First-principles data

According to HSE06-D3(BJ)//r2SCAN+rVV10, the reaction Hf* + 4 F* + 3 SiH4(g) → Hf vacancy + HfH3F(g) + 3 SiH3F(g) at a top Hf atom (originally bonded to 5 F and 1 O) on amorphous HfO2 with 6.7 F per nm² (1.19 nm² cell) (remark: r2SCAN+rVV10 missed its lab check on which materials etch; one patch of a glass that a learned potential made; the surface is metastable, as it has a lower form) has a ΔE_rxn per atom removed (overall reaction) of 7.37 eV.
At the RPBE//r2SCAN+rVV10 level, the reaction Zn* + 2 F* + 2 SiI4(g) → Zn vacancy + ZnI2(g) + 2 SiFI3(g) at a top Zn atom (originally bonded to 5 F) on (110) surface of ZnF2 (1.65 nm² cell) (remark: r2SCAN+rVV10 missed its lab check on which materials etch) shows a ΔE_rxn per atom removed (overall reaction) of -0.88 eV.
According to rev-vdW-DF2//r2SCAN+rVV10, the reaction La* + 3 F* + HCl(g) → La vacancy + LaF2Cl(g) + HF(g) at a top La atom (originally bonded to 9 F) on (0001) surface of LaF3 (1.33 nm² cell) (remark: r2SCAN+rVV10 missed its lab check on which materials etch) has a ΔE_rxn per atom removed (overall reaction) of 5.39 eV.
At the ωB97M-V//r2SCAN+rVV10 level, the etch reaction GaF3(s) + 3 CH3OH(g) → Ga(OCH3)3(g) + 3 HF(g) of GaF3 (bulk) (space group R-3c) (remark: only r2SCAN+rVV10 has a lab check's verdict) shows a ΔE_rxn per atom removed (overall reaction) of 3.55 eV.
According to HSE06-D3(BJ)//r2SCAN+rVV10, the reaction Zn* + 2 F* + HBr(g) → Zn vacancy + ZnFBr(g) + HF(g) at a top Zn atom (originally bonded to 4 F and 1 O) on fluorinated wurtzite ZnO(10-10), with 11.9 F per nm² (1.34 nm² cell) (remark: r2SCAN+rVV10 missed its lab check on which materials etch; the surface is metastable, as it has a lower form) has a ΔE_rxn per atom removed (overall reaction) of 1.67 eV.
According to ωB97M-V//r2SCAN+rVV10, the reaction Mg* + 2 F* + 2 Al(CH3)3(g) → Mg vacancy + Mg(CH3)2(g) + 2 AlF(CH3)2(g) at a top Mg atom (originally bonded to 5 F) on (110) surface of MgF2 (1.58 nm² cell) (remark: r2SCAN+rVV10 missed its lab check on which materials etch) has a ΔE_rxn per atom removed (overall reaction) of 5.84 eV.
According to RPBE//r2SCAN+rVV10, the reaction Sn* + 4 F* + NH3(g) → Sn vacancy + SnF4(NH3)(g) at a top Sn atom (originally bonded to 6 F) on (001) surface of SnF4 (1.65 nm² cell) (remark: not checked against measurements) has a ΔE_rxn per atom removed (overall reaction) of 0.54 eV.
At the r2SCAN+rVV10 level, the reaction Hf* + 4 F* + 2 Zn(C2H5)2(g) → Hf vacancy + HfF2(C2H5)2(g) + 2 ZnF(C2H5)(g) at a top Hf atom (originally bonded to already come out onto the surface, 6.3 Å from its site, and has 6 F) on fluorinated monoclinic HfO2(-111) surface at a F coverage of 18.3 nm⁻² (in a rebuilt form of the surface, 1.31 nm² cell) (remark: this method missed its lab check on which materials etch; the surface has many rebuilt forms, and lower ones may exist; the surface is metastable, as it has a lower form) shows a ΔE_rxn per atom removed (overall reaction) of 5.07 eV.
At the rev-vdW-DF2//r2SCAN+rVV10 level, the reaction Hf* + 4 F* + 4 Al(CH3)3(g) → Hf vacancy + Hf(CH3)4(g) + 4 AlF(CH3)2(g) at a top Hf atom (originally bonded to 6 F) on (100) surface of HfF4 (1.52 nm² cell) (remark: r2SCAN+rVV10 missed its lab check on which materials etch) shows a ΔE_rxn per atom removed (overall reaction) of 3.90 eV.
At the rev-vdW-DF2//r2SCAN+rVV10 level, the reaction Ni* + 2 Cl* + CH3SH(g) → Ni vacancy + NiCl(SCH3)(g) + HCl(g) at a top Ni atom (originally bonded to 5 Cl) on (10-14) surface of NiCl2 (1.44 nm² cell) (remark: r2SCAN+rVV10 missed its lab check on which materials etch) shows a ΔE_rxn per atom removed (overall reaction) of 2.95 eV.
According to rev-vdW-DF2//r2SCAN+rVV10, the reaction Ga* + 3 HCl(g) + 2 PMe3(g) → Ga vacancy holding 3 H + GaCl3(PMe3)2(g) at a top Ga atom (originally bonded to 3 O) on pristine β-Ga2O3(010) (1.37 nm² cell) (remark: not checked against measurements; the surface is metastable, as it has a lower form) has a ΔE_rxn per atom removed (overall reaction) of -5.87 eV.
According to rev-vdW-DF2//r2SCAN+rVV10, the reaction Ru* + Hhfac(g) → Ru(hfac)(g) + 0.5 H2(g) at the added Ru atom (originally bonded to 3 Ru) on Ru(0001) slab with an adatom (1.57 nm² cell) (remark: not checked against measurements; another spin state is close in energy; its electronic state is in doubt) has a ΔE_rxn per atom removed (overall reaction) of 3.18 eV.
According to RPBE//r2SCAN+rVV10, the reaction Hf* + 4 F* + TMEDA(g) → Hf vacancy + HfF4(TMEDA)(g) (TMEDA = tetramethylethylenediamine) at a top Hf atom (originally bonded to 6 F) on (100) surface of HfF4 (1.52 nm² cell) (remark: not checked against measurements) has a ΔE_rxn per atom removed (overall reaction) of -0.19 eV.
According to rev-vdW-DF2//r2SCAN+rVV10, the etch reaction 1/2 In2O3(s) + 3 HCl(g) + pyridine(g) → InCl3(py)(g) + 1.5 H2O(g) (py = pyridine) of bulk In2O3 (space group Ia-3) (remark: only r2SCAN+rVV10 has a lab check's verdict) has a ΔE_rxn per atom removed (overall reaction) of -1.67 eV.
At the r2SCAN+rVV10 level, the reaction Al* + 3 F* + DME(g) → Al vacancy + AlF3(DME)(g) (DME = 1,2-dimethoxyethane) at a top Al atom (originally bonded to 3 O and 3 F) on fluorinated alpha-Al2O3(0001), 15.3 F/nm² (1.37 nm² cell) (remark: not checked against measurements) shows a ΔE_rxn per atom removed (overall reaction) of 3.09 eV.
According to ωB97M-V//r2SCAN+rVV10, the reaction Ti* + 4 F* + 3 SiCl4(g) → Ti vacancy + TiFCl3(g) + 3 SiFCl3(g) at a top Ti atom (originally bonded to 4 O and 2 F) on fluorinated anatase TiO2(101) (10.3 F nm⁻²) (1.16 nm² cell) (remark: r2SCAN+rVV10 missed its lab check on which materials etch) has a ΔE_rxn per atom removed (overall reaction) of 2.77 eV.
At the HSE06-D3(BJ)//r2SCAN+rVV10 level, the reaction La* + 3 Cl* + NH3(g) → La vacancy + LaCl3(NH3)(g) at a top La atom (originally bonded to 8 Cl) on (10-10) surface of LaCl3 (1.96 nm² cell) (remark: not checked against measurements) shows a ΔE_rxn per atom removed (overall reaction) of 3.83 eV.
According to ωB97M-V//r2SCAN+rVV10, the reaction Sn* + 4 F* + SiCl4(g) → Sn vacancy + SnF3Cl(g) + SiFCl3(g) at a top Sn atom (originally bonded to 5 O and 1 F) on fluorinated rutile SnO2(110), with 9.3 F per nm² (1.29 nm² cell) (remark: r2SCAN+rVV10 missed its lab check on which materials etch; sensitive to the slab's thickness) has a ΔE_rxn per atom removed (overall reaction) of 5.02 eV.
At the HSE06-D3(BJ)//r2SCAN+rVV10 level, the reaction Cu* + Cl* + 2 CNCH3(g) → Cu vacancy + CuCl(CNCH3)2(g) at a top Cu atom (originally bonded to 3 Cl) on CuCl(110) (1.60 nm² cell) (remark: not checked against measurements; the whole slab distorted, so it may not be the real surface) shows a ΔE_rxn per atom removed (overall reaction) of 0.43 eV.
At the ωB97M-V//r2SCAN+rVV10 level, the etch reaction SrF2(s) + pyridine(g) → SrF2(py)(g) (py = pyridine) of bulk SrF2 (space group Fm-3m) (remark: only r2SCAN+rVV10 has a lab check's verdict) shows a ΔE_rxn per atom removed (overall reaction) of 3.67 eV.
According to rev-vdW-DF2//r2SCAN+rVV10, the reaction Mg* + 2 Cl* + 2 THF(g) → Mg vacancy + MgCl2(THF)2(g) at a top Mg atom (originally bonded to 5 Cl) on MgCl2(10-14) (1.56 nm² cell) (remark: not checked against measurements) has a ΔE_rxn per atom removed (overall reaction) of 0.82 eV.
At the HSE06-D3(BJ)//r2SCAN+rVV10 level, the reaction In* + 3 F* + H2(g) → In vacancy + InHF2(g) + HF(g) at a top In atom (originally bonded to 6 F) on InF3(01-12) (1.17 nm² cell) (remark: r2SCAN+rVV10 missed its lab check on which materials etch) shows a ΔE_rxn per atom removed (overall reaction) of 4.78 eV.
At the rev-vdW-DF2//r2SCAN+rVV10 level, the reaction Ni* + 2 Hhfac(g) → Ni(hfac)2(g) + H2(g) at the added Ni atom (originally bonded to 3 Ni) on Ni(111) slab with an adatom (1.30 nm² cell) (remark: not checked against measurements; a structure isn't fully relaxed; another spin state is close in energy) shows a ΔE_rxn per atom removed (overall reaction) of -0.79 eV.
At the r2SCAN+rVV10 level, the etch reaction ZrF4(s) + HNMe2(g) → ZrF3(NMe2)(g) + HF(g) of bulk ZrF4 (space group C2/c) shows a ΔE_rxn per atom removed (overall reaction) of 3.72 eV.
According to HSE06-D3(BJ)//r2SCAN+rVV10, the etch reaction AlF3(s) + 2 THF(g) → AlF3(THF)2(g) of AlF3 (bulk) (space group R-3c) (remark: only r2SCAN+rVV10 has a lab check's verdict) has a ΔE_rxn per atom removed (overall reaction) of 0.78 eV.
According to rev-vdW-DF2//r2SCAN+rVV10, the reaction Al* + 3 F* + 3 HI(g) → Al vacancy + AlI3(g) + 3 HF(g) at a top Al atom (originally bonded to 4 F and 2 O) on amorphous AlOF (in a rebuilt form of the surface, 1.39 nm² cell) (remark: r2SCAN+rVV10 missed its lab check on which materials etch; one site of one small amorphous model) has a ΔE_rxn per atom removed (overall reaction) of 5.68 eV.